Calculated properties

Within EAM (force field), the (001) surface plane of Cu5Al in P2/m (12.6 Å film) is found to have a surface energy σ of 1.30 J m-2.
Within DFT (PBE), TaPbS2 in P63/mmc (remark: doubtful) is found to have a density of states within about 0.4 eV of the Fermi energy of 0.352 states/eV per atom.